Simulation summary

DFT (r2SCAN) run on CaMgNi4 (No. 216) finished: Im ε_inter at ħω = 0.5 eV = 89, Im ε_inter at ħω = 0.75 eV = 63, Im ε_inter at ħω = 1 eV = 47, Im ε_inter at ħω = 1.25 eV = 33, Im ε_inter at ħω = 1.5 eV = 27, Im ε_inter at ħω = 2 eV = 16
r2SCAN+rVV10 run on NaBaSbS3 (No. 14) finished: ⟨V_Bader⟩(Na) = 10.2 Å3, ⟨V_Bader⟩(Ba) = 26.4 Å3, ⟨V_Bader⟩(Sb) = 24.9 Å3, ⟨V_Bader⟩(S) = 33.4 Å3
DFT (r2SCAN) run on Yb2Co3Ga9 (No. 63) finished: ρλ along the worst axis = 33.6 ×10⁻¹⁶ Ω m²
DFT (r2SCAN) run on Cr6BC3 (Amm2) finished: magnetization M = 0.0 Bohr magnetons per atom
DFT (r2SCAN) run on BaMgZnO3 (No. 63) finished: average volume per atom = 13 Å³/atom
DFT (r2SCAN) run on HfPt5As (No. 123) finished: Im ε_inter at ħω = 3 eV = 20, Im ε_inter at ħω = 5 eV = 11
DFT (r2SCAN) run on AuSi (No. 12) finished: Fermi-level DOS including spin-orbit effects = 0.08 per eV per atom
DFT (r2SCAN) run on YMnRhSi2 (No. 119) finished: logarithmic derivative of the magnetic moment with respect to volume = 0.86, B = 135 GPa